DFT results

r2SCAN+rVV10//rev-vdW-DF2 predicts that NH3 on Al-terminated Ni2Al3(10-11) (remark: the same calculation in rev-vdW-DF2 missed its lab check on binding energies) has a harmonic free energy of adsorption at 10 Pa (200 °C) of -0.12 eV, a harmonic free energy of adsorption at 10 Pa (300 °C) of 0.10 eV and a harmonic free energy of adsorption at 10 Pa (400 °C) of 0.31 eV.

RPBE//rev-vdW-DF2 gives HCHO* on Al-terminated D0₂₃ (tI16) ZrAl3(110) (remark: the same calculation in rev-vdW-DF2 missed its lab check on binding energies) a harmonic free energy of adsorption at 10 Pa (200 °C) of -0.10 eV, a harmonic free energy of adsorption at 10 Pa (300 °C) of 0.15 eV and a harmonic free energy of adsorption at 10 Pa (400 °C) of 0.40 eV.